| crystal | symmetry | system | theory | remark | substitution energy [eV] |
|---|---|---|---|---|---|
| Mg3Hg2Se5 | I-4m2 | Sb substituting for Se (next to 4 Hg), 1 in 25 | DFT-HSE06 | doubtful: a missing or small moment may come from starting with too little spin, or none | 1.91 |
| CuBC4N4 | No. 215 | Cl-on-Cu substitution, substituted fraction x = 1/4 | BLYP | doubtful: it includes the strain energy of another functional's geometry | 3.41 |
| orthorhombic perovskite BaTiO3 | - | Te-on-Ti substitution, substituted fraction x = 1/6 | MACE-MPA-0+D3(BJ) (machine-learned potential) | - | 6.67 |
| chalcopyrite ZnGeAs2 | - | Ta-on-Ge substitution, substituted fraction x = 1/8 | SevenNet-l3i5 (machine-learned potential) | - | 0.59 |
| Hg7Se3Te4 | No. 8 | Ag-on-Hg substitution (site 6 of 7), substituted fraction x = 1/21 | r²SCAN+SOC | doubtful: it includes the strain energy of another functional's geometry | 0.50 |
| ordered In0.5Al0.5Bi | No. 122 | Sn-on-In substitution, substituted fraction x = 1/8 | vdW-DF3-opt2 | doubtful: it includes the strain energy of another functional's geometry | 0.29 |
| Ag2HgSe2 | No. 2 | Au-on-Ag substitution, substituted fraction x = 1/14 | DFT-r2SCAN | - | 0.00 |
| Ta4Cr3 | No. 65 | W-on-Ta substitution (15-fold site), substituted fraction x = 1/16 | DFT-HSE06 | - | 0.64 |
| TaGeTe4 | - | Bi substituting for Ge in a sheet, 1 in 6 | DFT (LDA) | doubtful: it includes the strain energy of another functional's geometry | 0.68 |
| Ni5GaAs | P4/mmm | Co substituting for As, 1 in 4 | DFT-r2SCAN | - | 2.83 |
| TaMo4 | I4/mmm | Mn substituting for Mo (8-fold site), 1 in 20 | DFT-r2SCAN | - | 0.74 |
| Tl5F3Br2 | C2/m | S substituting for F (4-fold site), 1 in 9 | DFT-PBEsol | - | 3.59 |
| W3Mo3Al2 | Pmm2 | Si substituting for Al (site 1 of 2), 1 in 8 | rev-vdW-DF2 | doubtful: it includes the strain energy of another functional's geometry | -0.11 |
| Cu2ZnSnS4 | No. 82 | Ag-on-Sn substitution, substituted fraction x = 1/4 | TM | doubtful: it includes the strain energy of another functional's geometry | 2.05 |
| ordered VW0.5Mo0.5Si4 | No. 10 | Ti-on-vanadium substitution (site 2 of 2), substituted fraction x = 1/4 | DFT-HSE06 | doubtful: it includes the strain energy of another functional's geometry | 0.27 |
| ordered Hf1.5Zr0.5Rh | No. 99 | Ti-on-Hf substitution (next to 5 Hf, 4 Rh and 4 Zr), substituted fraction x = 1/12 | DFT-PBEsol | - | 0.16 |
| SrB2F8 | No. 12 | Al-on-B substitution, substituted fraction x = 1/8 | DFT (LDA) | doubtful: it includes the strain energy of another functional's geometry | -1.44 |
| β-NaFeO2-type ZnGeN2 | - | vanadium-on-Ge substitution, substituted fraction x = 1/8 | DFT-r2SCAN | - | -1.16 |
| Y2Ni4GeSb3 | No. 115 | As-on-Sb substitution (4-fold site), substituted fraction x = 1/12 | DFT-r2SCAN | - | -0.74 |
| tau-MnAl | No. 123 | Ga-on-Al substitution, substituted fraction x = 1/16 | DFT-PBEsol | - | 0.16 |
| monoclinic Ag2CO3 | - | Ge-on-C substitution, substituted fraction x = 1/6 | PET-OMAD-S (machine-learned potential) | - | 0.25 |
| GeS2 | No. 137 | Cr-on-Ge substitution, substituted fraction x = 1/8 | rVV10 | doubtful | -0.14 |
| Hf4TaSe10 | P-1 | Nb substituting for Hf (site 1 of 2), 1 in 8 | r²SCAN+D3(BJ) | - | 2.06 |
| Tl2ZrBr6 | No. 12 | Cd-on-Tl substitution, substituted fraction x = 1/8 | DFT-HSE06 | doubtful: it includes the strain energy of another functional's geometry | 1.62 |
| AgP3O8 | No. 12 | Pt-on-Ag substitution, substituted fraction x = 1/4 | vdW-DF-cx | doubtful: it includes the strain energy of another functional's geometry | 3.13 |
| monoclinic ZrO2 | No. 14 | Mn-on-Zr substitution, substituted fraction x = 1/8 | r²SCAN+rVV10 | - | 6.23 |
| ordered PbSe0.4Te0.6 | No. 12 | Na-on-Pb substitution (next to 6 Se), substituted fraction x = 1/15 | BEEF-vdW | doubtful: it includes the strain energy of another functional's geometry | -0.36 |
| Pd4AuCu3 | No. 123 | Ni-on-Cu substitution (site 2 of 3), substituted fraction x = 1/12 | DFT-PBEsol | - | 0.37 |
| Al7P3As4 | No. 160 | Cd-on-Al substitution (site 2 of 7), substituted fraction x = 1/21 | optB88-vdW | doubtful: it includes the strain energy of another functional's geometry | 2.05 |
| YRu2Ga2B | No. 123 | Pt-on-Ru substitution, substituted fraction x = 1/8 | PET-OMat-S (machine-learned potential) | - | 0.04 |
| Heusler TaCo2Al | - | Ru-on-Co substitution, substituted fraction x = 1/16 | DFT-r2SCAN | - | -0.24 |
| HfSe3 | P21/m | Cr substituting for Hf, 1 in 8 | DFT-PBEsol | doubtful: it includes the strain energy of another functional's geometry | 3.54 |